ferruccite (NaBF4) in Cmcm / DFT-r2SCAN / lowest optical phonon at the zone centre (negative if imaginary) 41.01 cm⁻¹
PtPdAgZn in Pmmm / PET-OMAD-S (machine-learned potential) / lowest optical phonon at the zone centre (negative if imaginary) 91.02 cm⁻¹
ScAl₂N₃ in Imm2 / DFT-PBEsol / lowest optical phonon at the zone centre (negative if imaginary) 208.0 cm⁻¹ / mean electronic relative permittivity 5.617 / mean lattice thermal conductivity at 300 K 72.01 W/(m K) / mean lattice thermal conductivity at 300 K with a single isotope of each element 72.06 W/(m K) / long-wavelength refractive index (mean over directions) 2.370
alpha′-Ag3In in Pm-3m, +0.5% uniaxial strain along [111] / WC (remark: doubtful: the k-mesh, or the interpolation on it, may be too coarse) / lowest optical phonon at the zone centre (negative if imaginary) 100.8 cm⁻¹
Cu₂In in Cmcm / DFT-HSE06 / lowest optical phonon at the zone centre (negative if imaginary) 76.26 cm⁻¹
InSbO4 in Cmcm / MACE-MPA-0 (machine-learned potential) / lowest optical phonon at the zone centre (negative if imaginary) 85.80 cm⁻¹
Ti2Co3Al in R-3m, on the lattice of Sc2Co3Al / DFT-HSE06 (remark: doubtful: it relaxed to a cell whose proportions differ from the given one's by over 8%) / lowest optical phonon at the zone centre (negative if imaginary) -47.23 cm⁻¹
HfRhPtSi in I-4m2 / PET-OMat-S (machine-learned potential) / lowest optical phonon at the zone centre (negative if imaginary) 62.16 cm⁻¹
NaAg₃SnSe₄ in P4̄3m / PET-OMAD-S (machine-learned potential) / lowest optical phonon at the zone centre (negative if imaginary) -30.46 cm⁻¹
Cu₃Ir₄Sn₂ in P3̄m1, on the lattice of Cu3Ir4Ge2 / MACE-MPA-0 (machine-learned potential) / lowest optical phonon at the zone centre (negative if imaginary) 69.71 cm⁻¹
ZrRh2Li in P4/mmm / DFT-HSE06 / lowest optical phonon at the zone centre (negative if imaginary) 129.3 cm⁻¹
TaV₂Mo₅ in I4/mmm / DFT-PBEsol / lowest optical phonon at the zone centre (negative if imaginary) 159.3 cm⁻¹ / resistivity from phonons at 300 K (in the basal plane) 4.862 μΩ cm / resistivity from phonons at 300 K (along c) 4.914 μΩ cm / electron-phonon coupling constant λ 0.257 / electrons' mean free path at 300 K 15.87 nm
CaLaCuGa in F4̄3m / PET-OMat-S (machine-learned potential) / lowest optical phonon at the zone centre (negative if imaginary) 73.68 cm⁻¹
NaMnSe₂ in I4̄m2 / PET-OMat-S (machine-learned potential) / lowest optical phonon at the zone centre (negative if imaginary) 48.30 cm⁻¹
Na₂TlNbO₄ in I4̄2m, -3% biaxial strain in the (001) plane / DFT-r2SCAN / lowest optical phonon at the zone centre (negative if imaginary) 42.16 cm⁻¹ / mean electronic relative permittivity 3.609 / long-wavelength refractive index (mean over directions) 1.900 / birefringence (extraordinary less ordinary index) -0.087
zinc-blende CdS in F-43m, -1% uniaxial strain along [001] / DFT-PBEsol / lowest optical phonon at the zone centre (negative if imaginary) 231.3 cm⁻¹ / mean lattice thermal conductivity at 300 K 15.47 W/(m K) / lattice thermal conductivity across the c axis at 300 K 15.68 W/(m K) / lattice thermal conductivity along the c axis at 300 K 15.07 W/(m K) / mean lattice thermal conductivity at 300 K with a single isotope of each element 16.31 W/(m K) [experimental value: unstrained CdS (P63mc): thermal conductivity 20 W/(m K) (300 K, approximate); unstrained CdS (greenockite, P63mc): thermal conductivity 14 W/(m K) (in the basal plane), thermal conductivity 16 W/(m K) (along c)]